a parallel bilayer of GaSe-type AlTe on InSe in AbbA BccB stacking, sites lettered from the bottom, anions in capitals, strained to a common lattice
functional: rev-vdW-DF2 with spin-orbit coupling
remark: not checked against measurements
VBM relative to the vacuum level above (at 0.19 of the way from Γ to K): -5.329 eV
VBM weight on layer 1 from the bottom: 27 %
VBM weight on layer 2 from the bottom: 73 %
conduction band minimum at Γ relative to the top vacuum level: -4.408 eV
wavefunction weight on layer 1 from the bottom at the conduction band edge E_c: 82 %
wavefunction weight on layer 2 from the bottom at the conduction band edge E_c: 18 %